We ran r2SCAN on antipolar orthorhombic (Pbca) HfO2 with Er on 6.25% of the cation sites and compensating vacancies on 1.56% of the O sites (clamped to the polar phase's (001) plane at -2% biaxial strain, in its own lowest orientation, one quasi-random Hf30Er2O63 cell) (remark: not checked against measurements) and found that its smallest pseudocubic lattice constant is 4.943 Å, its b_pc (a_pc ≤ b_pc ≤ c_pc) is 5.155 Å and its largest pseudocubic lattice parameter is 5.259 Å. We ran r²SCAN+rVV10 on Ca-doped monoclinic HfO2 (P21/c) with 3.12% of cation sites doped, charge-compensating O vacancies on 1.56% of O sites and uncompensated O vacancies on a further 3.12% (fully relaxed, single Hf31CaO61 SQS) (remark: not checked against measurements; a structure wasn't relaxed in its final electronic state) and found that its smallest pseudocubic lattice constant is 5.092 Å, its b_pc (a_pc ≤ b_pc ≤ c_pc) is 5.179 Å and its largest pseudocubic lattice parameter is 5.263 Å. When t-Hf0.5Zr0.5O2 (space group P42/nmc) with uncompensated vacancies on 3.12% of the O sublattice (-2% biaxial strain relative to the polar phase's (001) plane, lowest-energy orientation for this phase, one Hf16Zr16O62 SQS cell) is calculated with PBEsol (remark: not checked against measurements), the smallest pseudocubic lattice constant is 4.935 Å, the b_pc (a_pc ≤ b_pc ≤ c_pc) is 5.134 Å and the largest pseudocubic lattice parameter is 5.178 Å. When Pca2₁ ZrO2 with 6.25% Ba on cation sites, compensated by vacancies on 3.12% of O sites (-2% biaxial strain relative to the polar phase's (001) plane, lowest-energy orientation for this phase, one Zr30Ba2O62 SQS cell) is calculated with PBEsol (remark: not checked against measurements), the smallest pseudocubic lattice constant is 4.948 Å, the b_pc (a_pc ≤ b_pc ≤ c_pc) is 5.193 Å and the largest pseudocubic lattice parameter is 5.321 Å. We ran HSE06 on tetragonal (P42/nmc) Hf0.75Zr0.25O2 with Mg on 3.12% of the cation sites and compensating vacancies on 1.56% of the O sites (stress-free, one quasi-random Hf23Zr8MgO63 cell) (remark: not checked against measurements) and found that its smallest pseudocubic lattice constant is 5.066 Å, its b_pc (a_pc ≤ b_pc ≤ c_pc) is 5.066 Å and its largest pseudocubic lattice parameter is 5.178 Å. When Al-substituted Pbca HfO2 (antipolar orthorhombic), Al/(all cations) = 12.5%, compensating O vacancy site fraction = 3.12% (-2% biaxial strain relative to the polar phase's (001) plane, lowest-energy orientation for this phase, one Hf28Al4O62 SQS cell) is calculated with LDA (remark: not checked against measurements), the smallest pseudocubic lattice constant is 4.838 Å, the b_pc (a_pc ≤ b_pc ≤ c_pc) is 5.017 Å and the largest pseudocubic lattice parameter is 5.079 Å. When antipolar orthorhombic HfO2 (space group Pbca) in which yttrium substitutes for 6.25% of the cations and hydrogen for 3.12% of the anions (fully relaxed, single Hf30Y2O62H2 SQS) is calculated with PBEsol (remark: not checked against measurements), the smallest pseudocubic lattice constant is 5.005 Å, the b_pc (a_pc ≤ b_pc ≤ c_pc) is 5.065 Å and the largest pseudocubic lattice parameter is 5.226 Å. When Ca-doped m-Hf0.75Zr0.25O2 (P21/c), 6.25 cat% Ca, with 3.12% compensating O vacancies (fully relaxed, single Hf23Zr7Ca2O62 SQS) is calculated with LDA (remark: not checked against measurements), the smallest pseudocubic lattice constant is 5.077 Å, the b_pc (a_pc ≤ b_pc ≤ c_pc) is 5.160 Å and the largest pseudocubic lattice parameter is 5.242 Å. When tetragonal (P42/nmc) HfO2 with Ba on 6.25% of the cation sites and W on 6.25% of the cation sites (stress-free, one quasi-random Hf28Ba2W2O64 cell) is calculated with PBEsol (remark: not checked against measurements; the tetragonal cell is distorted, and is tetragonal only on average), the smallest pseudocubic lattice constant is 5.114 Å, the b_pc (a_pc ≤ b_pc ≤ c_pc) is 5.137 Å and the largest pseudocubic lattice parameter is 5.192 Å. We ran r²SCAN+rVV10 on Be-substituted Pbca Hf0.5Zr0.5O2 (antipolar orthorhombic), Be/(all cations) = 3.12%, compensating O vacancy site fraction = 1.56% (+2% biaxial strain relative to the polar phase's (001) plane, lowest-energy orientation for this phase, one Zr16Hf15BeO63 SQS cell) (remark: not checked against measurements) and found that its smallest pseudocubic lattice constant is 4.936 Å, its b_pc (a_pc ≤ b_pc ≤ c_pc) is 5.139 Å and its largest pseudocubic lattice parameter is 5.349 Å. When polar orthorhombic (Pca21) HfO2 with Nd on 6.25% of the cation sites and compensating vacancies on 1.56% of the O sites (clamped to the polar phase's (001) plane at -2% biaxial strain, in its own lowest orientation, one quasi-random Hf30Nd2O63 cell) is calculated with LDA (remark: not checked against measurements), the smallest pseudocubic lattice constant is 4.900 Å, the b_pc (a_pc ≤ b_pc ≤ c_pc) is 5.102 Å and the largest pseudocubic lattice parameter is 5.227 Å. We ran r²SCAN+rVV10 on Pca2₁ ZrO2 with 12.5% Gd on cation sites, compensated by vacancies on 3.12% of O sites (+2% biaxial strain relative to the polar phase's (111) plane, lowest-energy orientation for this phase, one Zr28Gd4O62 SQS cell) (remark: not checked against measurements; the best-oriented polar phase is strongly distorted) and found that its smallest pseudocubic lattice constant is 5.157 Å, its b_pc (a_pc ≤ b_pc ≤ c_pc) is 5.196 Å and its largest pseudocubic lattice parameter is 5.328 Å.